Computed values

N/Cu(110) at a coverage of 8.4 atoms/nm², recoil ejection of N from the surface, kick along the outward normal to the N atom, which has 4 N-Cu bonds to the surface and is outermost, 0.72 nm² cell at 0 K | DFT (r2SCAN) | mean N–Cu anchoring bond length, pre-kick: 1.82 Å | Bader effective charge of the struck nitrogen atom before momentum transfer: -1.11 e | mean Bader charge on the bonded Cu neighbors before the kick: 0.51 e